Simulation summary

Task: estimate the r2SCAN on r2SCAN+rVV10 geometries result for 2H-MoS2 (P63/mmc) substitutionally doped with titanium to 3.7×10²⁰ cm⁻³ (2% of the molybdenum sites) (bulk layered crystal, periodic array of neutral dopants, at the undoped r2SCAN+rVV10 lattice, no spin-orbit coupling) (remark: not checked against measurements; its carriers just fill a band of the ordered array, and might be free in a random alloy).
Answer: energy of the conduction valley at K relative to the band edge (undoped host) 0.064 eV and change on doping in the energy of the conduction valley at K relative to the band edge -0.003 eV

Task: estimate the LAK on r2SCAN+rVV10 geometries result for 2H-MoTe2 (P63/mmc) with P on 1.56% of the Te sites (4.1×10²⁰ cm⁻³) (bulk layered crystal, periodic array of neutral dopants, at the undoped r2SCAN+rVV10 lattice, no spin-orbit coupling) (remark: not checked against measurements).
Answer: energy of the conduction valley at K relative to the band edge (undoped host) 0.171 eV, change on doping in the energy of the conduction valley at K relative to the band edge -0.031 eV and depth of the valence valley at K below the valence band edge (undoped host) 0.025 eV

Q: What does r2SCAN on r2SCAN+rVV10 geometries give for 2H-MoS2 (P63/mmc) with Ti on 12.5% of the Mo sites (2.3×10²¹ cm⁻³) (bulk layered crystal, periodic array of neutral dopants, at the undoped r2SCAN+rVV10 lattice, no spin-orbit coupling) (remark: not checked against measurements)?
A: The energy of the conduction valley at K relative to the band edge (undoped host) is 0.064 eV.

Q: What does LAK on r2SCAN+rVV10 geometries give for 2H-MoS2 (P63/mmc) substitutionally doped with nitrogen to 5.8×10²⁰ cm⁻³ (1.56% of the sulfur sites) (bulk layered crystal, periodic array of neutral dopants, at the undoped r2SCAN+rVV10 lattice, no spin-orbit coupling) (remark: not checked against measurements)?
A: The energy of the conduction valley at K relative to the band edge (undoped host) is 0.039 eV and the change on doping in the energy of the conduction valley at K relative to the band edge is -0.064 eV.

Task: estimate the r2SCAN on r2SCAN+rVV10 geometries result for 2H-MoTe2 (P63/mmc) substitutionally doped with vanadium to 4.1×10²⁰ cm⁻³ (3.12% of the molybdenum sites) (bulk layered crystal, periodic array of neutral dopants, at the undoped r2SCAN+rVV10 lattice, no spin-orbit coupling) (remark: not checked against measurements).
Answer: energy of the conduction valley at K relative to the band edge (undoped host) 0.139 eV, change on doping in the energy of the conduction valley at K relative to the band edge -0.006 eV, depth of the valence valley at K below the valence band edge (undoped host) 0.071 eV and change on doping in the depth of the valence valley at K below the valence band edge -0.025 eV

Q: What does r2SCAN on r2SCAN+rVV10 geometries give for 2H-MoTe2 (P63/mmc) with Sn on 4.17% of the Mo sites (5.4×10²⁰ cm⁻³) (bulk layered crystal, periodic array of neutral dopants, at the undoped r2SCAN+rVV10 lattice, no spin-orbit coupling) (remark: not checked against measurements)?
A: The energy of the conduction valley at K relative to the band edge (undoped host) is 0.139 eV, the change on doping in the energy of the conduction valley at K relative to the band edge is 0.003 eV and the depth of the valence valley at K below the valence band edge (undoped host) is 0.071 eV.